* orthorhombic SnSr3Se4 (space group Pmm2): DFT-HSE06 calculated minimum direct band gap 2.17 eV
* Ca2O(OH)2 (space group R-3m): r²SCAN+rVV10 net magnetic moment μ 0.00 μB per atom
* CaLaTa2N4 (space group P2/m), (001) surface: DFT-PBE surface energy per unit area 1.10 J/m²
* 10^18 cm⁻³ P-doped MoS2 from growth at 635 °C and anion share 0.65: VASP (PBEsol with hybrid band edges) log10 of the hole concentration in cm⁻³ 16.47, log₁₀(solubility/cm⁻³) 16.97, solute supersaturation Δμ 0.319 eV
* monoclinic AlGa5Be2I12 (space group P2_1): r²SCAN+rVV10 volume 36.0 Å³ per atom
* monoclinic Ir2BaGe2 (space group P2_1/c), (100) slab: r²SCAN+rVV10 workfunction 4.15 eV
* WSe2: monolayer WSe2 with 2 O added and 1 Se removed, structure 131bfb: our DFT code (PBEsol) net change in energy since the start 0.57 eV
* RbIrGe (space group Cmcm): DFT-r2SCAN net magnetic moment μ 0.00 μB per atom
* SrPd (space group Pm-3m): r²SCAN+rVV10 E_f -0.51 eV per atom
* BP with 40% BAs, doped with 10^18.92 cm⁻³ Be, grown at 900 °C with anion share 0.5 and 10^−3 bar of hydrogen, annealed at 575 °C: VASP (PBEsol with hybrid band edges) log10 of the hole concentration in cm⁻³ 18.77, compensating charge density (log10 of the value in cm⁻³) 13, solute supersaturation Δμ 0.108 eV
* CsPt2Au (space group P63/mmc): DFT-r2SCAN net magnetic moment μ 0.00 μB per atom
* orthorhombic KSiN2H (space group Pca2_1), (010) slab: r²SCAN+rVV10 VBM depth below vacuum 1.43 eV
* rhombohedral Au7K4Ge2 (space group R-3m), (0001) slab: DFT-PBE workfunction 2.73 eV
* solid solution of 10 mol% CdTe in ZnTe, As-doped at a level of 10^17.5 cm⁻³, after growth at 500 °C with anion share 0.4: our DFT code (r²SCAN) log10 of the hole concentration in cm⁻³ 17.42, solute supersaturation Δμ -0.605 eV
* Fe Σ5(310) with B and Zr: VASP (PBEsol) boundary energy σGB -0.899 J/m², solute segregation energy -1.94 eV per solute, grain boundary excess length 1.04 angstrom
* H–Si–O–Si(O)(O)–OCH3 dimer structure: VASP (PBE, half hole) O(1s) core-electron binding energy shift 0.99 eV, Si 2p CLS (left atom) 1.34 eV, right-atom Si 2p BE shift 3.89 eV